Calculated properties

Q: What does harmonic transition-state theory on r2SCAN+rVV10//rev-vdW-DF2 give for splitting of Al(CH₃)₂Cl₂* into Al(CH₃)Cl₂* + CH₃* on the mixed aluminum/nickel-terminated NiAl(110) surface (remark: the same calculation in rev-vdW-DF2 missed its lab check on barriers; an earlier saddle may be higher; only an estimate, as no saddle converged)?
A: The log10 of the forward rate constant in s⁻¹ at 200 °C is 3.8, the log10 of the forward rate constant in s⁻¹ at 300 °C is 5.2, the log10 of the forward rate constant in s⁻¹ at 400 °C is 6.2 and the log10 of the site-normalized backward rate constant in s⁻¹ at unit coverages, 300 °C is 1.5.

Task: estimate the LDA on r2SCAN+rVV10 geometries result for a ferroelectric Pca2_1 Hf₀.₅Zr₀.₅O₂(111) film sandwiched between Ru(0001) electrodes under short-circuit conditions (6 cation planes thick, ordered alloy, hcp Ru strained to fit the film, abrupt single-domain model, polarization counted from cubic fluorite, with 1/2 O added and 1/2 H added for each outermost cation at its top interface) (remark: not checked against measurements).
Answer: shift in the average of the top and bottom electron barriers on switching the polarization from down to up 0.10 eV and excess energy of the P↑ state over the P↓ state -0.51 J m-2

Task: estimate the r2SCAN meta-GGA result for an In atom (bonded to 6 O; 3.74 Å from the defect) at an O vacancy (charge +2; the missing O was bonded to 1 In, 1 Ga and 2 Zn; nearest metals Zn at 2.4 Å, Zn at 2.4 Å, Ga at 2.6 Å, Zn at 3.3 Å and Ga at 3.4 Å) in amorphous In-Ga-Zn oxide (In:Ga:Zn = 1:1:2) (remark: such values missed their lab check, which had only other elements; a learned potential made the glass; includes a lasting rearrangement of the glass).
Answer: indium-115 quadrupolar coupling C_Q 242 MHz and EFG asymmetry parameter η 0.74

Q: What does r2SCAN meta-GGA give for As substituting for Si at the coincidence interface of C54 TiSi2(001) with Si-terminated 3C-SiC(111) (a single solute atom per 0.59 nm², 3:7 in-plane cell ratio, misoriented by 10.7°, SiC strained 1.6%/1%, shortest axis taken as a and longest as c) (remark: this method missed its lab check; an idealized interface, with no sites tried inside the SiC)?
A: The Rice-Wang ΔW_sep per solute, solute retained on the cleaved TiSi₂ surface (< 0 embrittling) is -0.77 eV and the change in work of separation per unit area, solute on the TiSi₂ fracture surface is -0.21 J m-2.

Q: What does RPBE on rescaled r2SCAN cells give for amorphous Ta50N32O18 (without spin) (remark: not checked against measurements; a learned potential made the glass)?
A: The mass-to-volume ratio is 12.74 g/cc.

Task: estimate the ωB97M-V/SMD//B3LYP-D4 result for the sixth transition state in the aqueous cleavage of the Si-N bond of Si(NH2)2F-NHSiH3 (a cluster model of silicon nitride) by NH2OH (by its O) (3 further explicit waters, etchant at 1 mol/L, associative path; at this point: H transfer).
Answer: Wiberg index of the scissile Si–N bond to the leaving group 0.51, IAO atomic charge at the Si centre 1.79 e and partial charge on the leaving nitrogen from intrinsic atomic orbital analysis -1.04 e

Task: estimate the CCSD(T)//ωB97M-V result for the gas-phase reaction AlMeCl2 + H2O → AlMeCl(OH) + HCl (remark: not checked against measurements; the saddle lies below the separated products; the reactants first form a complex; the barrier from the reactants' complex may be much higher).
Answer: enthalpy of activation at 298 K (one step, relative to separated reactants) -8.1 kJ mol⁻¹

Q: What does a collision-limit estimate on CCSD(T)//PBE0-D3(BJ) give for the gas-phase reaction HfCl3Br → HfCl3 + Br (remark: not checked against measurements)?
A: The upper-limit estimate of log10(k_∞ / s⁻¹) at T = 200 °C is -31.5, the upper-limit estimate of log10(k_∞ / s⁻¹) at T = 300 °C is -23.2 and the upper-limit estimate of log10(k_∞ / s⁻¹) at T = 400 °C is -17.3.

Q: What does ωB97M-V//ωB97X-D3(BJ) give for the In(OH)⁺ + F + 2e⁻ channel in electron ionization of gaseous InF(OH) (remark: not checked against measurements)?
A: The minimum energy thermochemically required for the reaction at 0 K is 11.94 eV.

Q: What does RPBE//r2SCAN+rVV10 give for the reaction Si(nPr)(OMe)3 → Si(nPr)(OMe)2* + OMe* (Si(nPr)(OMe)3 = trimethoxy(propyl)silane) on bare Ru(0001) (1.01 nm² cell) (remark: not checked against measurements)?
A: The annealed-surface reaction energy, separated reactants to adsorbed products is 0.44 eV.

Task: estimate the ωB97M-V/SMD//B3LYP-D4 result for the aqueous cleavage of the Si-N bond of Si(NH2)2(OH)-NH2 (a cluster model of silicon nitride) by H3PO4 (3 further explicit waters, etchant at 1 mol/L, an alternative to the lowest path found, associative path) (remark: this method missed its lab check; ωB97M-V's Si-N barriers are far below those from measured etch rates).
Answer: Gibbs free energy of activation ΔG‡ at 25 °C for the greatest climb from the reactants or any previously reached minimum 42.3 kJ mol⁻¹

Task: estimate the scalar-relativistic ωB97M-V result for the He + Bi system (two neutral atoms in free space) (head-on impact, CM-frame energies, lowest electronic state obtained) (remark: not checked against measurements).
Answer: distance of closest approach at 300 eV 0.500 Å, distance of closest approach at 1000 eV 0.3156 Å and distance of closest approach at 3000 eV 0.1904 Å

Task: estimate the rev-vdW-DF2 result for *SiHCH₃ → *SiCH₃ + *H on C54-TiSi₂(111) (Si-terminated).
Answer: Si–H distance in the transition state, breaking bond 2.35 Å, imaginary frequency of the transition state (magnitude, rigid slab) 448 cm-1, net Bader charge of the adsorbate at the transition state -0.43 e and E_ZPE(TS) − E_ZPE(IS) -0.08 eV

Q: What does r2SCAN meta-GGA give for a Ga atom (neighbours O at 1.84, 1.84, 1.86 and 1.87 Å; nearest metal Zn at 3.09 Å) in amorphous InGaZnO₄ (defect-free quenched configuration #1) (remark: not checked against measurements; a learned potential made the glass)?
A: The ΔE_B(Ga 1s, initial state) with respect to the pristine-film Ga average is -0.06 eV.

Q: What does HSE06 ΔSCF on r2SCAN+rVV10 geometries give for an N atom (in a molecule with no bond to the surface; bonded to 2 C and Sn; accepting an H bond from O) of intact adsorbed Sn(NMe2)4 on a-SiO₂ (4.1 OH/nm²) (surface coverage 0.69 nm⁻²) (remark: not checked against measurements; one small patch, and a learned potential made the glass; the surface is metastable, as it has a lower form; at best metastable, as a reacted form is lower)?
A: The N 1s BE shift vs. N bonded to 2 C and Sn in Sn(NMe2)4(g) is 1.41 eV.

Q: What does RPBE//PBE0-D3(BJ) give for the gas-phase reaction cyclo[C(CH2)CHCHCHCH] → cyclo[C(CH2)CHCCHCH] + H (remark: not checked against measurements)?
A: The enthalpy of reaction at 298 K is 457.2 kJ mol⁻¹.